Calculated properties

## MnFeNi2 (Pmmm), (110) surface, 6.0 Å film
MEAM (force field) results
remark: not the ground state
specific surface energy: 1.7 J m⁻²